First-principles data

Sr2MgMn2P2O2 (space group P-3m1) was studied in r²SCAN, where its volumetric mass density equals 3.88 g/cc, its energy relative to the most stable decomposition products equals 327 meV per atom and its atomization energy per atom equals 4.25 eV/atom. Hg2AuGaTe4 (space group I-42m, tetragonal) was studied in r²SCAN+rVV10, where its total magnetic moment per atom equals 0.00 μB per atom. high-temperature clinoenstatite (MgSiO3) (space group C2/c) was studied in r²SCAN, where its calculated band gap equals 5.49 eV. In experiments on MgSiO3 (enstatite, Pbca), the band gap is 8.8 eV (300 K, normal-incidence specular reflectance). Li3LaAs2 (space group Pbcn, orthorhombic) was studied in r²SCAN, where its total magnetic moment per atom equals 0.00 μB per atom. VCu3P2 (space group P-4m2, tetragonal) was studied in r²SCAN+rVV10, where its volumetric mass density equals 6.10 g/cc, its atomization energy per atom equals 4.33 eV/atom and its electronic DOS g(EF) equals 0.315 per eV per atom. Within r²SCAN+rVV10, CuRuO4 (space group Cmcm, orthorhombic) is found to have a maximum local moment m_max of 0.94 Bohr magnetons, a Js of 0.00 T, an unsigned degree of spin polarisation at EF of 0.00 % and an energy change from FM to the most stable non-FM ordering of -37.5 meV per magnetic atom. Within r²SCAN, In3WN5 (space group P21, monoclinic) is found to have an E_f of -0.13 eV/atom. Within r²SCAN+D3, the (103) surface plane of NbCo2 (space group I4/mmm, tetragonal) is found to have a surface energy per unit area of 2.98 J/m2.